| crystal | symmetry | theory | result |
|---|---|---|---|
| Cd3 Cu2 Ga2 Hg1 Se8 | C2, no. 5 | r²SCAN | mean Hg–neighbor distance (4 nearest neighbors) 2.669 Å; mean Cd–neighbor distance (4 nearest neighbors) 2.646 Å |
| Cd2Hg2SSe3 | Amm2 | r²SCAN | mean Hg–neighbor distance (4 nearest neighbors) 2.655 Å |
| Hg2Ge2P3As | C2 | GGA-PBEsol | mean Hg–neighbor distance (4 nearest neighbors) 2.560 Å |
| Cd4 Hg2 Se5 Te1 | Cm, no. 8 | HSE | mean Hg–neighbor distance (4 nearest neighbors) 2.725 Å |
| B2 Cu2 Hg1 Se8 Zn3 | C2, no. 5 | r²SCAN | mean Hg–neighbor distance (4 nearest neighbors) 2.657 Å; mean Zn–neighbor distance (4 nearest neighbors) 2.472 Å |
| Cu4CdHgSn2Te8 | Amm2 | GGA-PBEsol | mean Hg–neighbor distance (4 nearest neighbors) 2.819 Å |
| Cd4 Hg1 S6 Zn1 | Cm, no. 8 | r²SCAN | mean Hg–neighbor distance (4 nearest neighbors) 2.562 Å; mean Zn–neighbor distance (4 nearest neighbors) 2.356 Å |
| Cd2 Hg4 S3 Se3 | Cm, no. 8 | r²SCAN | mean Hg–neighbor distance (4 nearest neighbors) 2.626 Å |
| Hg1 Mg1 Se2 | Cm, no. 8 | GGA-PBEsol | mean Hg–neighbor distance (4 nearest neighbors) 2.658 Å |
| Hg4 Se1 Te4 Zn1 | P1, no. 1 | r²SCAN | mean Hg–neighbor distance (4 nearest neighbors) 2.815 Å |
| Cd5 Hg1 Mg2 S8 | Fmm2, no. 42 | HSE | mean Hg–neighbor distance (4 nearest neighbors) 2.565 Å |
| Ag3CdHg2P3S12 | C2 | r²SCAN | mean Hg–neighbor distance (4 nearest neighbors) 2.574 Å; mean Cd–neighbor distance (4 nearest neighbors) 2.551 Å |
| Hg2 Mg2 Se1 Te3 | Pm, no. 6 | r²SCAN | mean Hg–neighbor distance (4 nearest neighbors) 2.808 Å |
| Hg1 Se1 Te4 Zn4 | P1, no. 1 | r²SCAN | mean Hg–neighbor distance (4 nearest neighbors) 2.794 Å |
| CdHg5S3Se3 | Cm | r²SCAN | mean Hg–neighbor distance (4 nearest neighbors) 2.625 Å; mean Cd–neighbor distance (4 nearest neighbors) 2.616 Å |
| ZnHg2In3P3S3 | Cm | HSE | mean Hg–neighbor distance (4 nearest neighbors) 2.605 Å; mean Zn–neighbor distance (4 nearest neighbors) 2.407 Å |